[DFT (PBEsol)] BiSeO in I4/mmm, No. 139, O-site N, 1 out of 10: calculated width of the largest electronic gap close to EF = 0.340 eV, calculated energy gap between occupied and unoccupied states = 0.000 eV
[PET-OMAD-S (machine-learned potential)] SnTi3 (100) surface in I4/mmm, No. 139, 4.0 Å thin film: surface energy σ = 1.64 J/m^2
[HSEsol] Al5CuHf in P4/mmm, No. 123: density of states N(E) averaged over approximately EF ± 0.4 eV = 0.364 states/eV per atom
[hybrid DFT (HSE06)] Cu7Ag2 (11-20) surface in R-3, No. 148, 4.6 Å thin film (remark: doubtful): density of states N(E) averaged over approximately EF ± 0.2 eV = 0.239 states/eV per atom
[PET-OMat-S (machine-learned potential)] Al3GaInAs5 in Cm, No. 8, neutral Cu in an interstitial position, 30-atom cell, μi = μi(pure element): formation energy = 1.28 eV
[DFT (PBEsol)] NbGaSr2O6 (100) surface in I4/m, No. 87, 8.3 Å thin film: EA = 2.93 eV
[DFT (r2SCAN)] Tl2PtCl5Br in I4mm: formation energy = -0.96 eV/atom
[DFT (r2SCAN)] ZrSc2O in Cmmm, No. 65: a = 4.844 Å, lattice constant b = 9.113 Å, c lattice constant = 3.189 Å
[PET-OMAD-S (machine-learned potential)] BeAg2SnSe4 in I-42m: second-order elastic constant C44 = 24.86 GPa, Poisson's ratio (Hill) = 0.361, longitudinal sound velocity vl (polycrystalline) = 3.739 km s⁻¹, polycrystalline shear wave velocity = 1.741 km s⁻¹, Debye temperature derived from elastic moduli = 203.0 K
[r²SCAN+D3(BJ)] Y2Rh3Sn5 in Cmc21: density of states N(E) averaged over approximately EF ± 0.4 eV = 0.403 states/eV per atom
[rVV10] Ti2BrI5 in Amm2, S substituting for I (site 2 of 3), 1 in 20: density of states N(E) averaged over approximately EF ± 0.4 eV = 0.691 states/eV per atom, near-EF spin polarization = 4.42 %, total magnetic moment per cell = 0.965 Bohr magnetons, largest single-site spin moment (m_max) = 0.259 Bohr magnetons
[hybrid DFT (HSE06)] BiIn2Au3 (010) surface in Cmcm, No. 63, 7.7 Å thin film (remark: doubtful: it includes the strain energy of another functional's geometry): surface energy σ = 0.66 J/m^2
[HSE06+D3] Pt4S3Se5 in Pm, sheet, 2 layers: cleavage energy Ecl = 0.37 J/m^2
[DFT (LDA)] Al3Fe4 (001) surface in I4/mmm, No. 139, 9.8 Å thin film: magnetic moment = 1.27 μB per atom
[DFT (r2SCAN)] AlGa2MgCa, slab model of the (100) surface, approximately 11 Å thick, with In on the outermost Al sites: work function φ = 4.04 eV
[HSE06+D3] HfSHBr in R3m, No. 160, isolated sheet, 1 monolayer: calculated direct gap Eg,dir = 3.351 eV, harmonic mean of the directional hole effective masses = 0.540 m_e